DFT results

With HSE06 hybrid DFT, we obtain for substitutional defect Na_Mo in an unsupported 2H-MoS2 sheet one monolayer thick (remark: not checked against measurements) a formation energy when neutral (from bcc Na and bcc Mo) of 6.41 eV.